First-principles data

compound & case & method & remark & result \\
\hline
rutile cell of 8 TiO2 formula units in which zirconium replaces 1 of the titanium atoms & epitaxial (110) film fully strained on a RuO2 substrate, P1 phase, parent rutile axes a ≤ b & r²SCAN+rVV10 & not checked against measurements; functionals give different space groups; for one orientation of the dopants & unit-cell dimension a 4.523 Å; unit-cell dimension b 4.523 Å; c lattice parameter 3.106 Å; volume per f.u. 31.77 Å3; largest deviation of α, β or γ from 90° 0.8 ° \\
an isolated pair of neutral Sc and Hg atoms & lowest electronic state found, relative to the separate atoms & scalar-relativistic LDA & not checked against measurements & pair interaction energy at an interatomic distance of 0.3 Å 9475.7 eV; pair interaction energy at an interatomic distance of 0.35 Å 6355.7 eV; pair interaction energy at an interatomic distance of 0.4 Å 4368.9 eV; pair interaction energy at an interatomic distance of 0.45 Å 3082.9 eV; pair interaction energy at an interatomic distance of 0.5 Å 2238.8 eV; pair interaction energy at an interatomic distance of 0.6 Å 1256.3 eV \\